Computed values

compound, space group, theory, result
BaSr2Sb2, P-3m1, r2SCAN+rVV10, net moment 0.00 μB per atom
CsPd2As2, P4/mmm, r²SCAN, density 6.35 g/cm³; energy above competing phases 125 meV/atom; cohesive energy 3.37 eV/atom; states at Fermi level 0.82 per eV per atom
AgGeBr3, R3c, "r2SCAN, of the electrons alone, at long wavelengths", birefringence 0.024; refractive index 2.341
caesium tantalate, R3m, r²SCAN, volume 14.8 Å³ per atom
BaLaCuS3, Cmcm, r²SCAN, "electronic permittivity 5.90; lowest optical vibration 56 cm⁻¹; highest vibration at Γ, with the longitudinal shift 309 cm⁻¹; frequency of Cu with the other atoms held 117 cm⁻¹"
BaPtS6, R-3, HSE, theoretical band gap 1.57 eV
KBaTiTaO6, R3m, DD-RSH-CAM with spin-orbit coupling, theoretical excess of the least direct gap over the band gap by DD-RSH-CAM 0.00 eV
Li5AgAs2, Pm, HSE, theoretical least direct gap 1.24 eV; density 4.05 g/cm³
NaLi2H3, C2/m, r²SCAN, energy of formation -0.37 eV per atom
Ra2PdH4, Cmc2_1, r²SCAN, net moment 0.00 μB per atom
AgTe2, P-3m1, r2SCAN+rVV10, "spin polarisation of the current, negative for the minority spin 0.0 %; root-mean-square Fermi velocity 10.37 10⁵ m/s; lowest plasma frequency of any direction 6.48 eV; resistivity times mean free path 11.3 10⁻¹⁶ Ω m²; resistivity times mean free path, along the best axis 9.5 10⁻¹⁶ Ω m²; resistivity times mean free path, along the worst axis 12.5 10⁻¹⁶ Ω m²"
RbBSe2, C2/c, DD-r2SCANH with spin-orbit coupling, theoretical band gap 3.92 eV
rhenium monocarbide, Pm-3m, GGA-PBE, energy of formation 0.60 eV per atom
Mg2Pd5HgTl2, R-3m, "a learned potential, quasi-harmonic to first order, on a structure that the potential relaxed and DFT didn't", mean linear thermal expansion at 300 K by a learned potential 16.6 10⁻⁶/K; mean Grüneisen parameter at 300 K by a learned potential 2.59; thermal pressure coefficient at 300 K by a learned potential 6.18 MPa/K; thermal expansion along a at 300 K by a learned potential 15.1 10⁻⁶/K; thermal expansion along b at 300 K by a learned potential 15.1 10⁻⁶/K; thermal expansion along c at 300 K by a learned potential 19.7 10⁻⁶/K
Cd2At2IO9(IO3), P2_1, r2SCAN+rVV10, volume 15.2 Å³ per atom
K2SnSi2O7, R-3, HSE, theoretical least direct gap 6.46 eV